DFT results

[PBEsol] MnVB₂ (Amm2, no. 38): DOS near E_F (about ±0.2 eV) = 0.693 states/eV per atom, average Fermi velocity = 2.681 10⁵ m/s, DOS spin polarization near E_F = 34.52 %, G_Hill = 199.9 GPa, E_VRH = 483.6 GPa, largest local spin magnetic moment μ_spin = 1.267 μB
[rev-vdW-DF2] GeBi2Te4 (R-3m), sheet, 1 layer: electron affinity (EA) = 4.38 eV
[LDA] HfTaSe4, Bi substituting for Se (next to 2 Hf and 1 Ta) in a sheet, 12.5% Bi: DOS near E_F (about ±0.4 eV) = 0.414 states/eV per atom
[WC] TaNb2Sb (Ama2) (remark: doubtful: it includes the strain energy of another functional's geometry): ΔE_f = -0.26 eV/atom
[PBE] SrLaBi (I4/mmm), (100) surface, 7.3 Å film: vacuum work function = 2.84 eV
[PBE] Ba4HgCdSn2 (R-3m), (10-10) surface, 5.2 Å film: surface energy σ = 0.48 J/m2
[SevenNet-l3i5 (machine-learned potential)] Mo₃WS₅Se₃ (Pm, no. 6) (remark: doubtful: it includes the strain energy of another functional's geometry): ΔE_f = -0.76 eV/atom
[r2SCAN] chalcopyrite SnCdP₂, bismuth on the tin site, 1 in 8 (remark: doubtful): net spin magnetization integrated over the cell = 0.111 μB, largest local spin magnetic moment μ_spin = 0.012 μB